hexagonal Os3Ir (P6_3/mmc) was studied in r2SCAN meta-GGA, where its shear modulus equals 249 GPa and its Young's modulus equals 625 GPa. Within r2SCAN+rVV10, Hg2SnSe4 (I-4) is found to have a shear modulus of 16 GPa and a Young's modulus of 41 GPa. tetragonal Mg15O14 (P4/mmm) was studied in r2SCAN meta-GGA, where its shear modulus equals 85 GPa and its Young's modulus equals 201 GPa. Within r2SCAN meta-GGA, cubic InTaF6 (Ia-3) is found to have a shear modulus of 6 GPa and a Young's modulus of 15 GPa. Within r2SCAN meta-GGA, triclinic BeInAl2AsSe4 (P1) is found to have a shear modulus of 29 GPa and a Young's modulus of 71 GPa. CaMn2Ga2C (P4/mmm) was studied in r2SCAN meta-GGA, where its shear modulus equals 67 GPa and its Young's modulus equals 164 GPa. Within r2SCAN meta-GGA, monoclinic Ba2Ca3O(O2)4 (C2) is found to have a shear modulus of 40 GPa and a Young's modulus of 103 GPa. tetragonal Mn2B (I4/mcm) was studied in r2SCAN meta-GGA, where its shear modulus equals 175 GPa and its Young's modulus equals 414 GPa. Within r2SCAN+U, triclinic Na4Fe5Ge4Si3O24 (P1) is found to have a shear modulus of 53 GPa and a Young's modulus of 134 GPa. Within r2SCAN meta-GGA, Sr2IrTaO6 (P21/c) is found to have a shear modulus of 73 GPa and a Young's modulus of 195 GPa. rhombohedral Mg2Ni3Pt (R-3m) was studied in r2SCAN meta-GGA, where its shear modulus equals 68 GPa and its Young's modulus equals 175 GPa. Within r2SCAN+rVV10, BaSe2 (I4/mcm) is found to have a shear modulus of 20 GPa and a Young's modulus of 53 GPa. Within r2SCAN meta-GGA, monoclinic Cu7Se4 (C2/m) is found to have a shear modulus of 18 GPa and a Young's modulus of 46 GPa. orthorhombic Mg2Zn7Sn2TeO16 (C222_1) was studied in r2SCAN meta-GGA, where its shear modulus equals 65 GPa and its Young's modulus equals 172 GPa. tetragonal Ba2Ir9Al9 (P4/nmm) was studied in r2SCAN meta-GGA, where its shear modulus equals 53 GPa and its Young's modulus equals 125 GPa. tetragonal Cu9Al7Te16 (P-4) was studied in r2SCAN meta-GGA, where its shear modulus equals 23 GPa and its Young's modulus equals 61 GPa.